With PBEsol, we obtain for Al$_{6}$GaSb$_{4}$As$_{3}$ (space group R3m) (remark: doubtful: the gap is so narrow that the bands may be inverted) a directional harmonic mean hole mass ⟨1/m$_{h}$*⟩⁻¹ of 0.162 mₑ.
With TPSS, we obtain for GaAl$_{3}$P$_{3}$Bi (space group R3m) (remark: doubtful: the gap is so narrow that the bands may be inverted) a directional harmonic mean hole mass ⟨1/m$_{h}$*⟩⁻¹ of 0.242 mₑ.
Calculations on C$_{10}$H$_{6}$N$_{4}$O$_{4}$ (space group Fmmm) with rVV10 (remark: doubtful) yield a directional harmonic mean hole mass ⟨1/m$_{h}$*⟩⁻¹ of 1.762 mₑ.
With r²SCAN, we obtain for zirconium germanate (ZrGeO$_{4}$) (space group I4$_{1}$/a) (remark: doubtful) a directional harmonic mean hole mass ⟨1/m$_{h}$*⟩⁻¹ of 1.512 mₑ.
With r2SCAN+D3(BJ), we obtain for selenium dioxide (SeO$_{2}$) (space group Pmc2$_{1}$) ((010) biaxial strain, ε$_{∥}$ = +2%, ε$_{⊥}$ = 0) a directional harmonic mean hole mass ⟨1/m$_{h}$*⟩⁻¹ of 2.266 mₑ, a median optical transition energy of 7.193 eV, an E$_{strained}$ − E$_{unstrained}$ of 2.357 meV/atom and an average of the two in-plane principal stresses (tension taken as positive) of 1.694 GPa.
With HSE03, we obtain for C$_{6}$H$_{7}$NO$_{3}$ (space group P2$_{1}$/m) (remark: doubtful) a directional harmonic mean hole mass ⟨1/m$_{h}$*⟩⁻¹ of 2.460 mₑ.
Calculations on SnCa$_{2}$Sr$_{4}$GeSe$_{8}$ (space group C2/m) with PBEsol (remark: doubtful) yield a directional harmonic mean hole mass ⟨1/m$_{h}$*⟩⁻¹ of 0.763 mₑ.
With HSE06, we obtain for the sodium copper cadmium sulfide NaCuCdS$_{2}$ (space group P3m1) (under 6 GPa) (remark: doubtful) a directional harmonic mean hole mass ⟨1/m$_{h}$*⟩⁻¹ of 0.425 mₑ.
With r2SCAN+rVV10, we obtain for LaH$_{2}$Cl (space group R$\bar{3}$m) a directional harmonic mean hole mass ⟨1/m$_{h}$*⟩⁻¹ of 0.505 mₑ.
With PBEsol, we obtain for the sodium silver selenide NaAgSe (space group Cmme) a directional harmonic mean hole mass ⟨1/m$_{h}$*⟩⁻¹ of 1.016 mₑ.
With TASK, we obtain for the barium scandium bismuth oxide Ba$_{2}$ScBiO$_{6}$ (space group R$\bar{3}$) (remark: doubtful) a directional harmonic mean hole mass ⟨1/m$_{h}$*⟩⁻¹ of 1.285 mₑ.
Calculations on Ag2TiBr6 (space group R-3) with rev-vdW-DF2 (remark: doubtful) yield a directional harmonic mean hole mass ⟨1/m$_{h}$*⟩⁻¹ of 1.385 mₑ.
With TASK, we obtain for the lead zinc oxide PbZn$_{2}$O$_{3}$ (space group Immm) (under 5 GPa) (remark: doubtful) a directional harmonic mean hole mass ⟨1/m$_{h}$*⟩⁻¹ of 0.896 mₑ.
Calculations on Zn$_{3}$Hg$_{2}$S$_{4}$Se (space group I$\bar{4}$m2) with PBEsol yield a directional harmonic mean hole mass ⟨1/m$_{h}$*⟩⁻¹ of 0.176 mₑ, an arithmetic mean of the Voigt and Reuss shear moduli of 24.11 GPa, an isotropic Young's modulus in the Voigt–Reuss–Hill (VRH) scheme of 64.72 GPa, a C$_{11}$ of 107.0 GPa and a C$_{12}$ of 37.68 GPa.
Calculations on the potassium beryllium arsenide KBe$_{4}$As$_{3}$ (space group P4/mmm) with optPBE-vdW yield a directional harmonic mean hole mass ⟨1/m$_{h}$*⟩⁻¹ of 0.278 mₑ.
With r²SCAN, we obtain for the beryllium arsenide BeAs$_{2}$ (space group C2/c) (-0.8% biaxial strain parallel to (001)) a directional harmonic mean hole mass ⟨1/m$_{h}$*⟩⁻¹ of 0.196 mₑ, an E$_{strained}$ − E$_{unstrained}$ of 1.164 meV/atom and an average of the two in-plane principal stresses (tension taken as positive) of -1.213 GPa.
Calculations on MgRaAsH (space group P3m1) with PBEsol yield a directional harmonic mean hole mass ⟨1/m$_{h}$*⟩⁻¹ of 0.623 mₑ, an arithmetic mean of the Voigt and Reuss shear moduli of 26.44 GPa, an isotropic Young's modulus in the Voigt–Reuss–Hill (VRH) scheme of 65.13 GPa, a C$_{11}$ of 94.48 GPa and a C$_{12}$ of 36.35 GPa.
With r²SCAN, we obtain for the barium strontium titanium oxide Ba$_{5}$SrTi$_{4}$O$_{14}$ (space group Amm2) (remark: doubtful) a directional harmonic mean hole mass ⟨1/m$_{h}$*⟩⁻¹ of 1.432 mₑ.
Calculations on C6H11F6N2P (space group P21/c) with r2SCAN+D3(BJ) (remark: doubtful) yield a directional harmonic mean hole mass ⟨1/m$_{h}$*⟩⁻¹ of 7.100 mₑ.
With PBEsol, we obtain for barium hafnium sulfide (BaHfS$_{3}$) (space group R$\bar{3}$) (remark: doubtful) a directional harmonic mean hole mass ⟨1/m$_{h}$*⟩⁻¹ of 0.690 mₑ.
With r²SCAN, we obtain for the strontium yttrium molybdenum oxide Sr$_{3}$Y$_{2}$MoO$_{9}$ (space group P$\bar{3}$m1) (in the unit cell of Ba$_{3}$Y$_{2}$MoO$_{9}$) (remark: doubtful: two programs disagree under PBEsol) a directional harmonic mean hole mass ⟨1/m$_{h}$*⟩⁻¹ of 1.385 mₑ.
Calculations on Ga$_{4}$GeO$_{4}$ (space group Cmc2$_{1}$) with PBEsol yield a directional harmonic mean hole mass ⟨1/m$_{h}$*⟩⁻¹ of 2.425 mₑ.
With r²SCAN, we obtain for the hafnium zirconium molybdenum oxide HfZrMo$_{4}$O$_{16}$ (space group C2) (-1% biaxial strain parallel to (001)) a directional harmonic mean hole mass ⟨1/m$_{h}$*⟩⁻¹ of 2.007 mₑ, a median optical transition energy of 7.038 eV, an E$_{strained}$ − E$_{unstrained}$ of 1.962 meV/atom and an average of the two in-plane principal stresses (tension taken as positive) of -2.181 GPa.
With PBEsol, we obtain for the magnesium cadmium zinc sulfide Mg$_{4}$CdZnS$_{6}$ (space group P2/m) (under 2 GPa) a directional harmonic mean hole mass ⟨1/m$_{h}$*⟩⁻¹ of 0.724 mₑ.
Calculations on Y$_{2}$SSe$_{2}$ (space group C2/m) with TASK yield a directional harmonic mean hole mass ⟨1/m$_{h}$*⟩⁻¹ of 0.704 mₑ.
With r2SCAN+D3(BJ), we obtain for C7H6As2 (space group P21) (on the lattice of C7H6P2) (remark: doubtful) a directional harmonic mean hole mass ⟨1/m$_{h}$*⟩⁻¹ of 1.752 mₑ.
Calculations on Cs2PdS2 (space group Immm) with PBEsol yield a directional harmonic mean hole mass ⟨1/m$_{h}$*⟩⁻¹ of 1.080 mₑ.
With rev-vdW-DF2, we obtain for HfSn2SSe5 (space group P3m1) (remark: doubtful: two programs disagree under rev-vdW-DF2) a directional harmonic mean hole mass ⟨1/m$_{h}$*⟩⁻¹ of 0.654 mₑ.
With vdW-DF-C09, we obtain for KAu2P (space group I-42d) a directional harmonic mean hole mass ⟨1/m$_{h}$*⟩⁻¹ of 0.292 mₑ.
Calculations on the barium palladium oxide BaPdO$_{3}$ (space group P6$_{3}$/mmc) with TPSS (remark: doubtful) yield a directional harmonic mean hole mass ⟨1/m$_{h}$*⟩⁻¹ of 2.800 mₑ.
Calculations on Cu$_{2}$Sb$_{2}$O$_{2}$SSe (space group P4mm) with r2SCAN+D3(BJ) yield a directional harmonic mean hole mass ⟨1/m$_{h}$*⟩⁻¹ of 0.384 mₑ.
Calculations on NaAgMnH6 (space group F-43m) with PBEsol+SOC (remark: doubtful) yield a directional harmonic mean hole mass ⟨1/m$_{h}$*⟩⁻¹ of 0.537 mₑ.